Computed values

Calculations on SiH3(NiPr2) adsorption on OH- and H-covered Ge(100)-2×1, one OH and one H per dimer, all OH on the same side of the row (associative (non-dissociative) adsorption at 0.78 nm⁻²) with r²SCAN+rVV10 (remark: not checked against measurements; at best metastable, as a reacted form is lower in r2SCAN+rVV10) yield an adsorption energy (negative if bound) of -0.76 eV.
With DFT (r2SCAN), we obtain for substitutional Mn on the Li site (MnLi) in ferroelectric LiTaO3 (remark: this charge state isn't settled) a distance from the Mn atom to its nearest neighbour, O (charge +6) of 1.69 Å, a displacement of the Mn atom from the lattice site (charge +6) of 0.16 Å, a distance from the Mn atom to its nearest neighbour, O (charge +5) of 1.79 Å, a displacement of the Mn atom from the lattice site (charge +5) of 0.23 Å, a distance from the Mn atom to its nearest neighbour, O (charge +4) of 1.85 Å and a displacement of the Mn atom from the lattice site (charge +4) of 0.24 Å.
Calculations on CH3CH2C adsorbed on Al/Cu-terminated θ-CuAl2(101) with rev-vdW-DF2 (remark: this method missed its lab check) yield a formation energy (against CH4(g) and H2(g)) of 2.95 eV.
Calculations on Br in an interstitial position (Br_i) in hexagonal TaN in P-6m2, No. 187 (stablest site, Br sits on N site and the ousted N moves off-lattice, Br surrounded by 6 N and 6 Ta atoms, host N shifted off lattice sites) with DFT (r2SCAN) yield a vibrational energy ħω of Br in the fixed host (lowest of three modes) of 37 meV, a vibrational energy ħω of Br in the fixed host (middle of three modes) of 42 meV and a vibrational energy ħω of Br in the fixed host (highest of three modes) of 43 meV.
Calculations on substitutional Li (LiC) in diamond (C) (charge 0, spin 3/2, about C3v symmetry, nucleus: C with 3 C at 1.49 Å and 1 Li at 1.78 Å, 2.93 Å from the atom with the most spin, mean of 3 alike) with DD-PBE0 on HSE06 geometries yield an isotropic ¹³C hyperfine coupling a of 32.2 MHz, an axial ¹³C hyperfine coupling b (A∥ = a + 2b) of 17.7 MHz and a net spin on the atom (in its Voronoi cell) of 0.430 electrons.
With HSE06 on r²SCAN geometries, we obtain for H interstitial at the Sb-core 30° Shockley partial dislocation in cubic AlSb in F-43m, No. 216 (Burgers vector 1/6⟨112⟩, line along ⟨110⟩, glide plane (111), core structure: glide set, with its core atoms paired along the line, one defect per 17.5 Å of line) (remark: the same calculation in r2SCAN missed its lab check in Si; the core shifts or is rebuilt, so it depends on the defects' spacing; includes the potential of a charged line, which depends on the cell) a binding energy to the dislocation (positive if they attract, Fermi level 0.14 eV above the valence band) of 0.05 eV and a binding energy to the dislocation (positive if they attract, Fermi level 1.01 eV above the valence band) of 0.89 eV.
Calculations on the reaction Rh(acac)(cod)* → Rh(cyclo[CH2CH2CHCHCH2CHCHCH])(acac)* + H* on Rh(211) precovered with 5.6 Al per nm² (1.78 nm² cell, acac: acetylacetonate, cod: 1,5-cyclooctadiene) with harmonic transition-state theory on r²SCAN+rVV10//rev-vdW-DF2 (remark: the same calculation in rev-vdW-DF2 missed its lab check on clean surfaces' barriers; it may split as it lands; the slab's lower magnetic state isn't used; may be too fast, as any rise to the separated fragments isn't counted) yield a log10 of the forward rate constant in s⁻¹ (200 °C) of 2.2, a log10 of the forward rate constant in s⁻¹ (300 °C) of 3.9 and a log10 of the forward rate constant in s⁻¹ (400 °C) of 5.1.
Calculations on a Ga atom (neighbours O at 1.82, 1.86, 1.88 and 1.91 Å; nearest metal Zn at 2.98 Å; 2.56 Å from the defect) at interstitial H (charge +1; as a hydroxyl; nearest metals Ga at 2.4 Å, Ga at 2.5 Å, Ga at 2.6 Å, In at 2.8 Å and Zn at 2.8 Å) in In-Ga-Zn oxide (amorphous, 2:3:1 metal atomic ratio) with DFT (r2SCAN) (remark: such values missed their lab check; a learned potential made the glass) yield a quadrupole coupling C_Q of ⁷¹Ga of 34.9 MHz and a field-gradient asymmetry η of 0.50.
With rev-vdW-DF2, we obtain for WCl* → W* + Cl* on Si-terminated tetragonal WSi2(112) with 14.5 preadsorbed O atoms per nm² (A = 1.24 nm²) (remark: this method missed its lab check on clean surfaces' barriers; the surface itself rearranges; the layer rearranges into a higher form than its reference, and a lower one may exist; an adsorbed state may be short-lived; the layer has a lower arrangement that the search missed; the barrier may be too high, as the path starts above the reactants' lowest state; may include a further rebuilding of the surface; no saddle, and the path may rise further) an energy of the proposed path's top above the separately adsorbed products of 1.94 eV.
With r²SCAN on HSE06 geometries, we obtain for substitutional Be on the Si site (BeSi) in 3C-SiC (3C polytype, charge 0, spin 1, about C2v symmetry, nucleus: C with 4 Si at 1.89 to 1.90 Å, 3.0 Å from the atom with the most spin, mean of 4 alike) (remark: in a test radical the isotropic part was over 25% off the all-electron value) an isotropic ¹³C hyperfine coupling a of 6.11 MHz and an axial ¹³C hyperfine coupling b (A∥ = a + 2b) of 2.73 MHz.
Calculations on an antiparallel bilayer of CdCl2 on HfSe2 sliding from AbC AcB to AbC BaC stacking (sites lettered from the bottom, anions in capitals, strained to a common lattice) with HSE06-D3(BJ) on r²SCAN+rVV10 geometries (remark: not checked against measurements) yield a change in the electrostatic potential step (vacuum above minus below) of -8.7 mV and a switchable 2D polarization (half the magnitude of the change in the vertical dipole per area) of 0.038 pC/m.
Calculations on the gas-phase addition Mo((CH3)3CN)2Cl2 + BCl3 → Mo(BCl2NC(CH3)3)((CH3)3CN)Cl3 with PBE0-D3(BJ)//ωB97X-D3(BJ) (remark: not checked against measurements) yield an activation enthalpy at 298 K (from separated reactants, singlet path) of 8.4 kJ/mol.
Calculations on diffusion of N_i along the (011) twin interface in TiSi2 (Strukturbericht C54) (in the a<b<c setting) with DFT (PBEsol) (remark: not checked against measurements) yield a migration barrier (along [100]) of 0.89 eV, a migration barrier (along [01-1]) of 0.81 eV, a migration barrier in the easiest direction minus the bulk's of 0.00 eV and a migration barrier in the easiest direction minus the bulk's, plus the segregation energy of -0.31 eV.
Calculations on α-quartz SiO2(0001) with 9.7 F per nm², after adsorption of 0.7 HF per nm² (cell area 1.44 nm²) with r²SCAN+rVV10 (remark: a rebuilt layer, which a real surface needn't reach) yield a mean Bader charge before the modification (surface Si bonded to 1 F of the added atoms) of 3.37 e, a mean Bader charge after the modification (surface Si bonded to 1 F of the added atoms) of 3.37 e, a mean length of the intact back bonds to O before the modification (surface Si bonded to 1 F of the added atoms) of 1.614 Å and a mean length of the intact back bonds to O after the modification (surface Si bonded to 1 F of the added atoms) of 1.608 Å.
With hybrid DFT (HSE06), we obtain for the P–Ge complex (PSi–GeSi) in β-Si3N4 (M_tot = 0 μ_B at q = -1, M_tot = 1 μ_B at q = -2, metastable state at q = -2) (remark: it has rearranged away from the named sites; one charge is never the lowest (negative U)) a mass-weighted displacement ΔQ between the charge states (-1/-2) of 2.71 amu^½ Å and a largest displacement of an atom between the charge states (-1/-2) of 0.34 Å.
Calculations on a Ga atom (bonded to 4 O at 1.85 to 1.90 Å) in amorphous In-Ga-Zn oxide (In:Ga:Zn = 3:2:1) (defect-free, quenched sample 4) with DFT (r2SCAN) (remark: such values missed their lab check; a learned potential made the glass) yield a quadrupole coupling C_Q of ⁷¹Ga of 14.9 MHz and a field-gradient asymmetry η of 0.64.